First-principles data

1. Hf12ZnCa7O32 (Cm, monoclinic): HSE06 hybrid DFT computed band gap 5.61 eV
2. 2H delafossite AlAuO2, start: r²SCAN: GW (G0W0 from r2SCAN) computed band gap 1.87 eV
3. VCdCuO4 (Cmcm, orthorhombic): HSE06 hybrid DFT computed band gap 2.34 eV
4. Mo2Tl2TeO9 (C2/c, monoclinic): r2SCAN+rVV10 computed band gap 2.62 eV
5. In2GeTe (I-42d, tetragonal), start: r²SCAN: GW (G0W0 from r2SCAN) computed band gap 0.44 eV
6. PbAgY (P-62m, hexagonal): r2SCAN meta-GGA computed band gap 0.00 eV
7. Nb7TiSi8O32 (I-42m, tetragonal): HSE06 hybrid DFT computed band gap 0.80 eV
8. Zr5K4O12 (P-3m1, trigonal): an optimally tuned hybrid with spin-orbit coupling computed band gap 5.47 eV
9. Bi3AsSe3 (P21/m): HSE06 hybrid DFT computed band gap 0.84 eV
10. In32O47S (C2, monoclinic): r2SCANh computed band gap 2.18 eV
11. Bi2Hg3Ba (C2/m, monoclinic): r2SCAN+rVV10 computed band gap 0.00 eV
12. C2O3F2 (P2_12_12_1, orthorhombic): HSE06 hybrid DFT computed band gap 7.40 eV